Calculated properties

PtCs3 (space group #62); r2SCAN meta-GGA (remark: the magnetic order is undecided); magnetic moment 0.2 μ_B/atom
delta-LaB3O6, (011) surface plane; r2SCAN meta-GGA; γ_surf 1.1 J/m2
In3SbTe2 (space group #71), (011) surface plane; r²SCAN+rVV10; vacuum work function 4.4 eV
(C2H6)(CH4)(HCl)2(PCl2F) (space group #2), (1-10) surface plane; r²SCAN+rVV10; γ_surf 0.1 J/m2
Tl2GeS4 (space group #14); r²SCAN+rVV10; computed energy band gap 2.0 eV
Cd2Te3O8 (space group #1), (001) surface plane; r2SCAN meta-GGA; γ_surf 0.4 J/m2
PdNa2C4 (space group #12); HSEsol; magnetic moment 0.0 μ_B/atom
PdNiNd2O5 (space group #76); r2SCAN meta-GGA; ΔH_f -2.4 eV/atom
PtSr2 (space group #140), (110) surface plane; r2SCAN meta-GGA; vacuum work function 2.5 eV
Ge5S6 (space group #12); r²SCAN+D4; bulk modulus K 22 GPa
Al2Ca3Ge3O12 (space group #5); r2SCAN meta-GGA; density 4.08 g/cm^3; ΔE vs. competing phases 96 meV atom⁻¹; cohesive energy per atom 5.64 eV/atom; vs measured: Al2Ca3Ge3O12 (garnet, Ia-3d): density 4.37 g/cm³ (powder, buoyancy in n-octane)
BaLiN (space group #198); r²SCAN+rVV10; magnetic moment 0.0 μ_B/atom
BaCaZnTe3 (space group Pnma); r2SCAN meta-GGA; density 5.11 g/cm^3; ΔE vs. competing phases 25 meV atom⁻¹; cohesive energy per atom 3.58 eV/atom
CdLiBSe3 (space group #9); r²SCAN+rVV10; cell volume per atom 22 Å³ per atom
ScYSiO5 (space group #15); fully quasi-harmonic phonons in HSE06 (with r²SCAN's k-mesh correction); directionally averaged coefficient of linear thermal expansion at 300 K from HSE06 within the full quasiharmonic approximation 5.6 ppm/°C
Gd2Ba6Te3O18 (space group #71); r2SCAN meta-GGA; bulk modulus K 111 GPa